TlNbO4 [P2/c, no. 13]
functional: mBJ
electron effective mass m*: 0.98 mₑ

BeHg3Se2Te2 [Cmm2, no. 35]
functional: HSE06
electron effective mass m*: 0.07 mₑ

Mg2Pb4S3Se3 [Cm, no. 8]
functional: PBEsol
electron effective mass m*: 0.25 mₑ

LiBaScP2 [I-4m2, no. 119]
functional: HSE06
electron effective mass m*: 0.41 mₑ